DFT (r2SCAN) predicts that Hg incorporated on the In sublattice (site 2 of 3) in monoclinic In3Al5P6As2 (Pm) (1 out of 6) has an a-axis length of 6.994 angstrom, a lattice parameter b of 3.988 angstrom, a c-axis length of 13.31 angstrom, an average of the 4 shortest interatomic distances from the doping site of 2.550 angstrom and a change in average atomic volume of -0.203 %.
WC predicts that a neutral H interstitial defect in tetragonal Sc3Zn2Ga (P4/mmm) (periodic cell with 24 atoms) has a DOS within ~0.4 eV of EF of 0.669 states/eV per atom.
DFT (PBEsol) gives rhombohedral VTlF2 (R-3m) (remark: without LO-TO splitting) a top zone-centre optical mode of 383 cm⁻¹.
PET-OMat-S (machine-learned potential) predicts that a neutral B interstitial defect in tetragonal CrPd14Ga (P4/mmm) (pure-element reservoirs, 32-atom supercell) has a defect formation energy of -1.07 eV.
HISS+SOC predicts that a (11-20) thin film of GaAl3P3As (with a thickness of about 10 Å, orientation given in the ordered crystal's own axes) has an EA of 3.73 eV.
PET-OMat-S (machine-learned potential) gives a (11-20) slab of rhombohedral W4C3 (R-3m) (slab thickness = 4.5 Å) a surface energy per unit area of 2.37 J/m2.
DFT (LDA) gives Pb2FeBiO6 (C2/m) (remark: not the ground state) a DOS within ~0.2 eV of EF of 0.147 states/eV per atom, a spin polarisation in the vicinity of the Fermi level of -15.82 % and a largest single-site spin moment (m_max) of 2.236 μ_B.
hybrid DFT (HSE06) gives rhombohedral Ag5PdAl9 (R3) a computed energy gap of 0.00 eV.
r2SCAN+rVV10 predicts that P incorporated on the Se sublattice (site 4 of 4) in orthorhombic W3ReSe8 (Imm2) (1 out of 16) has an a-axis length of 3.300 angstrom, a lattice parameter b of 26.14 angstrom, a c-axis length of 5.690 angstrom, an average of the 3 shortest interatomic distances from the doping site of 2.421 angstrom and a change in average atomic volume of -0.717 %.
hybrid DFT (HSE06) gives a (100) slab of monoclinic CoPt3Ni2 (C2/m) (slab thickness = 6.5 Å) a computed energy gap of 0.00 eV.
DFT (r2SCAN) gives Ga incorporated on the Ge sublattice (site 2 of 4) in orthorhombic Ta5V5Ge6 (Amm2) (1 out of 12) an a-axis length of 4.999 angstrom, a lattice parameter b of 12.87 angstrom, a c-axis length of 7.502 angstrom, an average of the 11 shortest interatomic distances from the doping site of 2.681 angstrom and a change in average atomic volume of 0.089 %.
DFT (r2SCAN) predicts that Ru incorporated on the Fe sublattice in eldfellite (NaFeS2O8) (1 out of 4) (remark: not the ground state; doubtful) has a substitution energy E_sub of 2.42 eV.
PET-OMAD-S (machine-learned potential) gives a neutral Ga vacancy (site 2 of 3) in monoclinic Ga6PAs5 (C2) (pure-element reservoirs, 36-atom supercell) a defect formation energy of 3.02 eV.
DFT (r2SCAN) gives Ag incorporated on the Cd sublattice in rhombohedral CdInSbS (R3m) (1 out of 7) (remark: doubtful) a substitution energy E_sub of 0.91 eV.
DFT (r2SCAN) predicts that Cu incorporated on the Ni sublattice in hexagonal Ni3C (P6_322) (1 out of 18) has a substitution energy E_sub of 0.46 eV.
SCAN+rVV10 gives tetragonal SrTiIr (P4/nmm) (remark: doubtful: it includes the strain energy of another functional's geometry) a formation energy per atom of -0.62 eV/atom.
r2SCAN+rVV10 gives tetragonal PtGaSi (P4/nmm) a computed energy gap of 0.00 eV.
DFT (r2SCAN) predicts that Y incorporated on the Hf sublattice in a sheet of Hf3S4Se2 (1 out of 12) (remark: doubtful) has an E_vac − EF of 6.65 eV.
DFT (r2SCAN) gives a (001) thin film of Sr2NF (approx. thickness 13 Å, Br instead of the outermost F) an E_vac − E_VBM of 3.91 eV.
r2SCAN+D3(BJ) gives monoclinic Al4TeSeS2 (Cm) a mass density of 3.164 g/cm^3, an average nearest-neighbor distance of 2.407 angstrom, an a-axis length of 16.61 angstrom, a lattice parameter b of 3.739 angstrom, a c-axis length of 6.448 angstrom and a β (conventional cell) of 97.16 °.
DFT (r2SCAN) gives a neutral O vacancy (next to 1 La and 3 Y) in trigonal LaYCN2O2 (P3m1) (periodic cell with 28 atoms) a mean outward NN displacement Δr around the defect of 0.051 angstrom and a largest displacement of a host atom of 0.074 angstrom.
DFT (r2SCAN) predicts that tetragonal BaCuSeF (P4/nmm) has a computed energy gap of 1.73 eV. Experimentally, BaCuSeF (P4/nmm) has a band gap of 3.0 eV (P4/nmm, 298 K, bulk, undoped).
DFT (PBEsol) predicts that a neutral Si vacancy (site 1 of 2) in monoclinic TiSi3O8 (C2) (periodic cell with 24 atoms) has a net spin magnetisation per cell of 2 μ_B and a largest single-site spin moment (m_max) of 0.668 μ_B.
PET-MAD-S 1.6 (machine-learned potential) predicts that Mg2Cd5HgS8 (Fmm2) has an aggregate shear-wave velocity VS of 1.888 km s⁻¹ and a Debye characteristic temperature from elastic data of 217.6 K.
r2SCAN+D3(BJ)-ATM gives Re incorporated on the Zn sublattice in chalcopyrite ZnSnP2 (1 out of 8) (remark: doubtful: the moment doesn't fit the electron count, so bands are partly filled on this k-mesh) a computed energy gap between occupied and unoccupied states of 0.000 eV.
r2SCAN-L gives a two-dimensional (2D) nanosheet of monoclinic SnPtS3Se (Cm) (3L) (remark: doubtful) an E_vac − E_VBM of 6.33 eV.
DFT (r2SCAN) predicts that a sheet of TaMoS4 (Pmma) (1 layer) has an E_vac − EF of 6.11 eV.
DFT (PBEsol) gives a neutral Bi-on-Tl antisite (site 1 of 2) in ScTl2BiSe4 (P2/m) (32-atom cell) (remark: doubtful) a net spin magnetisation per cell of 0.167 μ_B and a largest single-site spin moment (m_max) of 0.048 μ_B.
DFT (LDA) predicts that a (100) slab of orthorhombic NiAuSn2 (Pmmn) (slab thickness = 3.8 Å) has a DOS within ~0.2 eV of EF of 0.669 states/eV per atom.
DFT (PBEsol) predicts that monoclinic Na2ThAg2Se4 (C2/m) has a CBM effective mass of 0.26 m_0.
optB88-vdW predicts that a (110) thin film of NbRh2Al (approx. thickness 8 Å, Cd instead of the outermost Al) (remark: doubtful) has a DOS within ~0.2 eV of EF of 0.709 states/eV per atom.
BEEF-vdW gives a (010) slab of monoclinic RhNbO4 (P2/c) (slab thickness = 11.4 Å) an EA of 6.02 eV.